At the r²SCAN level, an Ag interstitial defect (Agᵢ) in ferroelectric LiNbO₃ (remark: the guest may have taken a host atom's site) shows a shortest Ag–O separation, defect charge +5 of 1.99 Å, a shortest Ag–O separation, defect charge +4 of 2.03 Å, a shortest Ag–O separation, defect charge +2 of 2.11 Å and a shortest Ag–O separation, defect charge +1 of 2.16 Å.